(100)-oriented BaPtGa$_3$ surface in I4mm, No. 107, 8.9 Å slab; optB88-vdW (remark: doubtful: it includes the strain energy of another functional's geometry); E$_{surf}$ 0.86 J/m2
Y$_2$Cu$_3$GaGe$_4$ in P$\bar{4}$m2, No. 115, neutral Y$_{Ge}$ (site 2 of 3), 30-atom simulation cell, with respect to the elemental phases; BEEF-vdW (remark: doubtful: it includes the strain energy of another functional's geometry); ΔE$_f$ 1.44 eV
MgLa2TiO6 in C2/m; hybrid DFT (HSE06); computed largest energy gap near the Fermi level 4.977 eV; computed ε(lowest unoccupied) − ε(highest occupied) 4.977 eV
Ti$_8$PdSi$_2$Sb$_4$ in C2, No. 5, neutral Pd$_{Sb}$, 30-atom simulation cell, with respect to the elemental phases; DFT (PBEsol) (remark: doubtful: it relaxed to a cell whose proportions differ from the given one's by over 8%); ΔE$_f$ 1.56 eV
NbMo3S4Se4 in Cm, sheet, 1 layer; DFT (LDA) (remark: doubtful: it includes the strain energy of another functional's geometry); E$_{form}$ -0.89 eV per atom
(010)-oriented ordered BeHg$_{0.5}$Zn$_{0.5}$S$_2$ surface in Cm, No. 8, 5.5 Å slab; HSEsol; computed band gap 3.11 eV
Sr5N2S2 in C2/m; DFT (PBEsol); bulk modulus B$_0$ 53 GPa
beta-MoSi$_2$, Ca$_{Mo}$, 1 out of 9; hybrid DFT (HSE06); computed ε(lowest unoccupied) − ε(highest occupied) 0.000 eV
(010)-oriented IrSiTe surface in P2$_1$/c, No. 14, 12.5 Å slab; DFT (LDA); ionisation energy 5.14 eV
Mg2VBr6 in C2/m, sheet, 2 layers; TASK; ionisation energy 5.41 eV
Hf$_3$Zr$_3$FeBi$_2$ in P31m, No. 157, Sc$_{Zr}$, 1 out of 9; r2SCAN-L; DOS near E$_F$ (about ±0.4 eV) 0.799 states/eV per atom
ordered Hf$_{0.25}$Zr$_{0.5}$Ti$_{0.25}$O$_2$ in C2/m, No. 12, neutral V$_{Zr}$, 36-atom supercell; hybrid DFT (HSE06); mean outward NN displacement Δr around the defect 0.229 angstrom; maximum host-atom displacement 0.586 angstrom
YSc$_8$ in I4/mmm, No. 139; PET-OMat-S (machine-learned potential); lowest zone-center optical phonon frequency (negative if imaginary) 114.3 cm-1
Mg$_{13}$Mn in C2/m, No. 12; DFT (PBEsol) (remark: not the ground state); computed band gap 0.00 eV
Sr$_2$ZrS$_2$Te$_2$ in I4/mmm, No. 139; hybrid DFT (HSE06); a 4.945 angstrom; lattice constant c 17.00 angstrom; ρ 4.682 g cm⁻³; average distance from each atom to its closest neighbor 2.840 angstrom; Sr–neighbour distance averaged over the 9 closest atoms 3.435 angstrom
Gd$_3$Cu$_3$Sb$_4$ in I$\bar{4}$3d, No. 220, Sn$_{Sb}$, 1 out of 16; MACE-MPA-0 (machine-learned potential); substitutional energy 0.64 eV
SrCrNiP$_2$ in I$\bar{4}$m2, No. 119; hybrid DFT (HSE06); computed band gap 0.00 eV
YInSn in P3m1, No. 156; DFT (r2SCAN); a 4.559 angstrom; lattice constant c 4.575 angstrom; ρ 6.501 g cm⁻³; average distance from each atom to its closest neighbor 2.952 angstrom; minimum interatomic distance 2.866 angstrom
Ba5AgZn4 in P4/mmm, (110) surface, 11.3 Å film; hybrid DFT (HSE06); WF 2.44 eV
MgSn$_2$O$_5$ in Cmc2$_1$, No. 36; SevenNet-l3i5+D3(BJ) (machine-learned potential); bulk modulus B$_0$ 135 GPa
(110)-oriented TiNi$_2$Cu surface in P4/mmm, No. 123, 10.7 Å slab; DFT (PBEsol); WF 4.71 eV
ordered Na$_{1.5}$Li$_{0.5}$MnBr$_2$Cl$_2$ in Pm, No. 6; hybrid DFT (HSE06); magnetization M 0.71 μ_B/atom
Sc$_5$Si$_2$As in Fmmm, No. 69, neutral V$_{Sc}$ (14-fold site), 32-atom supercell; hybrid DFT (HSE06); DOS near E$_F$ (about ±0.4 eV) 0.683 states/eV per atom
Pb$_4$Sn$_3$S$_2$Te$_5$ in P1, No. 1, Al$_{Sn}$ (next to 3 S and 3 Te), 1 out of 6; hybrid DFT (HSE06) (remark: doubtful: it includes the strain energy of another functional's geometry); substitutional energy -0.21 eV